{"formula": "tetragonal TiVO3(PO4)", "sg": "P4/n", "xc": "hybrid DFT (HSE06)", "V/N [Å³/atom]": 13.6}
{"formula": "triclinic CeMgSc4Nb6O24", "sg": "P-1", "xc": "DFT (r2SCAN)", "bulk modulus [GPa]": 162}
{"formula": "trigonal Ce2SbO2", "sg": "P-3m1", "xc": "DFT (r2SCAN)", "remark": "the magnetic order is undecided", "net magnetization [μB/atom]": 0.29}
{"formula": "tetragonal ZnSb2O4", "sg": "P4_2/mbc", "xc": "DFT (r2SCAN)", "net magnetization [μB/atom]": 0.00}
{"formula": "Sc2Te3", "sg": "Fddd", "case": "(001) surface", "xc": "the study of adsorption in HSE06 (starting from r2SCAN's structures)", "adsorption energy E_ads of CO calculated with the HSE06 hybrid functional [eV]": -0.55}
{"formula": "rhombohedral Zr5CN4", "sg": "R-3m", "xc": "DFT (PBEsol)", "bulk modulus [GPa]": 261}
{"formula": "tetragonal YHfAg6", "sg": "P4mm", "xc": "DFT (r2SCAN)", "ΔH_f [eV per atom]": -0.07}
{"formula": "cubic ordered Sr0.25Ca0.75O", "sg": "Pm-3m", "xc": "hybrid DFT (HSE06)", "computed minimum vertical gap between the valence and conduction bands [eV]": 5.02}
{"formula": "tetragonal Cd5Sn3Ge2N10", "sg": "I-4", "xc": "DFT (r2SCAN)", "shear modulus [GPa]": 58, "tensile modulus [GPa]": 153}
{"formula": "tetragonal Al4C2SeS", "sg": "I-4", "case": "interstitial H atom (H_i)", "xc": "the study of a defect (r2SCAN, against HSE06's band edges)", "defect formation energy for a midgap Fermi level, minimized over the allowed atomic chemical potentials [eV]": 0.89}
{"formula": "monoclinic TlV8Se14S2", "sg": "Pm", "xc": "DFT (r2SCAN)", "remark": "the magnetic order is undecided", "largest local moment [μB]": 1.40, "saturation magnetization [T]": 0.18, "magnitude of the spin polarisation of the Fermi-level density of states [%]": 59, "ferromagnetic stabilization energy relative to the lowest competing magnetic order [meV per magnetic atom]": 0.0}
{"formula": "cubic Mo3Zn2N", "sg": "P4_132", "xc": "DFT (r2SCAN)", "formation energy E_f of the most favorable swap defect between two different elements [eV]": 0.96}